Crystal & Space group & System & Functional & Remark & Result \\
\hline
FSG (SiOF) with 7 at.% F (modeled as Si$_{36}$F$_{8}$O$_{68}$) & - & reaction Si-F + H2S → Si-SH + HF of one molecule with one Si-F bond, at one 1.58 Å bond picked as typical, with the attacked Si bonded to F at 1.58, O at 1.61, O at 1.61 and O at 1.61 Å, and the leaving F to 1 Si, in the product & r²SCAN+rVV10 & the glass is a bond-switching model & net charge on the attacked Si by Bader partitioning 3.14 e; Bader charge of the sulfur from the molecule -0.66 e \\
XeF$_{2}$ adsorbed at the bare (0001) face of β-Si$_{3}$N$_{4}$ & - & coverage 0.67 per nm², reacted: split into Xe (on Si) and 2 × F (on Si), 2 Xe-F bonds opened & RPBE-D3//r²SCAN+rVV10 & not checked against measurements; the surface is metastable, as it has a lower form & ΔE$_{ads}$, reactive, from the gas phase (exothermic < 0) -7.07 eV \\
amorphous multicomponent oxide with In, Ga and Zn cations in a mole ratio of 2:1:2 & - & O atom (bonded to 2 In and 2 Ga; 2.84 Å from the defect) at an O vacancy holding two H (charge 0; as two H on metals; the missing O was bonded to 2 In and 1 Zn; nearest metals Zn at 2.0 Å, In at 2.1 Å, Zn at 2.9 Å, In at 3.1 Å and Zn at 3.4 Å) & HSE06 on r²SCAN geometries & such values missed their lab check; a learned potential made the glass; includes a lasting rearrangement of the glass & C_Q (e²qQ/h) of ¹⁷O 2.15 MHz \\
Si0.5Ge0.5(100), with OH on each dimer's Si and H on its Ge, on alternate sides of the row & - & C atom (in C4H10Al; bonded to 3 H and C; one of 2 alike) of reacted AlEt3 (split into C4H11AlO (with OH from the slab, with no bond to the surface) and C2H5 (on Si)), coverage 0.82 per nm² & PBEsol ΔSCF on r²SCAN+rVV10 geometries & not checked against measurements; one random arrangement of the alloy; other products may be lower & ΔE$_{B}$(C 1s) relative to C bound to 3 H and C in the free Al(C2H5)3 molecule -1.00 eV \\
clean Co(0001) & - & reaction AlHMe2 → AlMe2* + H* (dissociative adsorption), 0.84 nm² surface cell & rev-vdW-DF2//r²SCAN+rVV10 & not checked against measurements & E(product) − E(separated reactants) -2.23 eV; reaction energy relative to the separated reactants, product at the best site found -2.22 eV \\
α-cristobalite SiO$_{2}$(101) surface with 4.9 single silanol groups per nm² & - & C atom (in C8H12Ir; bonded to H, 2 C and Ir; one of 4 alike) of the adsorbed product of the step O-H* + Ir(EtCp)(cod) → O-Ir(cod)* + EtCpH (cod = 1,5-cyclooctadiene), surface concentration Γ = 0.61 nm⁻² & HSE06 ΔSCF on r²SCAN+rVV10 geometries & not checked against measurements; the product may have lower forms & core-level C 1s binding-energy shift (relative to C bonded to H, 2 C and Ir in gaseous Ir(EtCp)(cod), C-C 1.42 to 1.44 Å, C-Ir 2.28 Å) -0.02 eV \\
Al on In's site with added F near the interface of amorphous HfO2 on amorphous In2O3 & - & 0.3 Å into the amorphous In2O3 from interface 1 & hybrid DFT (HSE06) & one site in one model; the passivant doesn't stay bonded at the defect & net spin moment of the cell at charge -1 0.00 μB \\
Cl on O's site in amorphous In-Zn oxide (In:Zn = 1:2) & - & mean over sites & HISS & a learned potential made the glass; not checked against measurements; the sites that gave a value needn't be typical & O vacancy filling energy relative to ½Cl$_{2}$ (q = +2 empty, q = +1 filled, E$_{F}$ at the CBM, negative if exothermic) -2.64 eV \\
hydroxylated β-Ga2O3(010), with 5.8 terminal OH and 5.8 bridging OH per nm² & - & surface Ga atom (bonded to 5 O, and to N of the adsorbate; 1.7 Å below the adsorbate-free surface's top heavy atom) beside the adsorbed product of the step O-H* + Zr(NMe2)4 → O-Zr(NMe2)3* + HNMe2, coverage 0.73 per nm² & r²SCAN+rVV10 & the product may have lower forms & shortest Ga-O bond distance 1.92 angstrom; maximum Ga–O bond length 2.13 angstrom; length of the Ga-N bond to the adsorbed species 2.04 angstrom \\
cubic niobium metal (Nb) & Im$\bar{3}$m, cubic & randomly distributed N interstitials, 6.0 defects per 100 lattice sites, static lattice, directionally averaged & LDA + Kubo-Greenwood on PBEsol geometries & not checked against measurements & electrical resistivity in the T → 0 limit 26.6 μΩ·cm; specific residual resistivity of the defects ρ$_{0}$/c 4.4 μΩ cm per % of sites \\
transition structure for formation of HfBrF$_{3}$ and BBr$_{2}$F via gas-phase ligand exchange of HfF$_{4}$ with BBr$_{3}$ & - & reaction path with spin multiplicity 1 & ωB97X-D3(BJ) & - & breaking hafnium–fluorine bond distance 1.97 angstrom; Mayer bond order of the breaking Hf–F bond 0.76; breaking boron–bromine bond distance 1.97 angstrom; Mayer bond order of the breaking B–Br bond 1.08; length of the developing hafnium–bromine bond 2.91 angstrom; Mayer bond index for the forming Hf-Br bond 0.31 \\
hydroxyl-covered anatase TiO$_{2}$(001) with a terminal OH density of 4.7 × 10¹⁴ cm⁻² & - & surface O atom (bonded to H and 2 Ti, and to Ti of the adsorbate; donating an H bond to O; 1.2 Å below the adsorbate-free surface's top heavy atom) beside the adsorbed product of the step O-H* + Ti(OEt)4 → O-Ti(OEt)3* + EtOH, surface concentration Γ = 0.78 nm⁻² & r²SCAN ΔSCF on r²SCAN+rVV10 geometries & its lab check passed, but had no case like this; the real surface's full reconstruction is left out; the product may have lower forms & E$_{B}$(O 1s) (adsorbate-free surface E$_{vac}$ = 0, calibrated to one experimental line) 537.05 eV; ΔBE(O 1s) vs. the substrate peak 1.40 eV; O 1s BE shift from the substrate line (initial-state part only) 0.28 eV; O 1s final-state shift vs. the substrate line 1.12 eV \\